DFT results

Within LAK with a full core hole on r2SCAN geometries, an O atom (neighbours Zn at 1.84 Å (which has 4 O), Zn at 1.98 Å (4 O), Zn at 2.05 Å (5 O), In at 2.16 Å (6 O)) in a-InZnO (In:Zn = 1:5) (defect-free, quenched sample 3, 1 eV broadening, energy scale calibrated to ZnO's measured peak) (remark: such values missed their lab check; a learned potential made the glass) is found to have a photon energy at which the O K-edge absorption cross section first reaches 0.25 Mb of 531.88 eV, a center of mass of the O K-edge XAS spectrum between 528 and 548 eV of 538.93 eV, an O K-edge XANES peak energy (peak 1 of 4) of 533.6 eV, an energy of the 2nd of 4 maxima in the oxygen K-edge X-ray absorption spectrum of 537.6 eV, a hν at O K-edge XAS peak 3 of 4 of 541.0 eV and a X-ray absorption peak energy E$_{p}$ (O K edge, 4th of 4 peaks) of 545.1 eV.

Within r2SCAN with half a core hole, an O atom (neighbours Ga at 1.85 Å (which has 4 O), In at 2.02 Å (5 O), Zn at 2.07 Å (4 O)) in underdense amorphous InGaZnO$_{4}$ of density 4.75 g/cm³ (defect-free, quenched sample 7, 1 eV broadening, energy scale calibrated to ZnO's measured peak) (remark: such values missed their lab check; a learned potential made the glass) is found to have a photon energy at which the O K-edge absorption cross section first reaches 0.25 Mb of 531.23 eV, a center of mass of the O K-edge XAS spectrum between 528 and 548 eV of 538.62 eV, an O K-edge XANES peak energy (peak 1 of 2) of 536.0 eV and an energy of the 2nd of 2 maxima in the oxygen K-edge X-ray absorption spectrum of 539.3 eV.